## ordered Mg<sub>0.5</sub>Cd<sub>0.5</sub>Se (#38), in the unit cell of MgCdTe<sub>2</sub>
DSH results
calculated smallest direct gap: 2.510 eV

## RbKMg<sub>2</sub>BiSb (#39)
PBEsol results
calculated smallest direct gap: 0.809 eV

## Mg<sub>3</sub>V<sub>2</sub>O<sub>8</sub> (#166)
LAK results
calculated smallest direct gap: 3.800 eV
experiment: Mg3V2O8 (Cmce): optical gap = 3.85 eV (fundamental absorption boundary, optical absorption)

## Li<sub>2</sub>SrGeSe<sub>4</sub> (#121), pressure: 0.5 GPa
r2SCAN results
calculated smallest direct gap: 1.666 eV

## MgKCl3 (R-3)
HSE06 results
calculated smallest direct gap: 6.706 eV

## orthorhombic ZnGeN2 (Pna21)
HSE06 results
calculated smallest direct gap: 3.258 eV
experiment: band gap = 3.3 eV (approximate value)

## Cd5OTe4 (I-4m2), -3.6% uniaxial strain along [001], other dimensions held
GW (G0W0 from r2SCAN) results
calculated smallest direct gap: 1.488 eV

## Bi<sub>2</sub>Se<sub>3</sub> (#148)
HSE06 results
calculated smallest direct gap: 1.305 eV
experiment: Bi2Se3 (tetradymite, R-3m): band gap = 0.27 eV (298 K)

## rhombohedral Cu3K2RbSb2 (R-3m)
PBEsol results
calculated smallest direct gap: 1.147 eV

## CuNiSbS<sub>3</sub> (#19), under biaxial strain of +0.5% in the (001) plane
HSE06 results
calculated smallest direct gap: 1.439 eV

## PtSeO4 (Cmcm), on the lattice of NiSeO4
HSE06 results
calculated smallest direct gap: 1.841 eV

## In<sub>3</sub>BAl<sub>2</sub>Sb<sub>6</sub> (#25)
HSE06 results
calculated smallest direct gap: 0.461 eV

## ScSnIO<sub>6</sub> (#149)
mBJ results
calculated smallest direct gap: 1.778 eV

## Au<sub>2</sub>CdGeS<sub>4</sub> (#31), in the unit cell of Ag<sub>2</sub>CdGeS<sub>4</sub>
PBEsol+D3(BJ) results
calculated smallest direct gap: 1.217 eV

## MgCd<sub>2</sub>Zn<sub>3</sub>S<sub>6</sub> (#156), under biaxial strain of -1% in the (11-20) plane
TM results
calculated smallest direct gap: 1.605 eV

## C<sub>26</sub>H<sub>16</sub>O<sub>2</sub> (#14), under biaxial strain of +3% in the (010) plane
r2SCAN+D3(BJ)-ATM results
calculated smallest direct gap: 2.053 eV